Crystal & Symmetry & System & Method & Ionization potential [eV] \\
\hline
Hf$_{3}$Se$_{5}$S & - & Te-on-S substitution in a sheet, substituted fraction x = 1/4 & LDA & 5.79 \\
ordered W$_{0.5}$Mo$_{0.5}$SSe & No. 6 & two-dimensional structure, 2-layer stack & PBE+D3(BJ) & 5.13 \\
orthorhombic PbF$_{2}$(010) surface & - & t$_{film}$ = 7.7 Å & PBE & 6.34 \\
chalcopyrite MgSnP$_{2}$(110) surface & - & t$_{film}$ = 6.3 Å & PBEsol & 5.19 \\
ordered KCl$_{0.5}$I$_{0.5}$(11$\bar{2}$0) surface & No. 166 & t$_{film}$ = 9.1 Å & HSE06@PBE & 6.03 \\
CaLiAs & P-62m & (10-10) surface, 12.4 Å film & HSE06@PBE & 3.33 \\
Ga3P2As & P3m1 & (11-20) surface, 5.8 Å film & WC & 5.28 \\
ordered Mg$_{0.5}$Zn$_{0.5}$S$_{0.5}$Se$_{0.5}$(11$\bar{2}$0) surface & No. 156 & t$_{film}$ = 6.0 Å & r2SCAN & 6.33 \\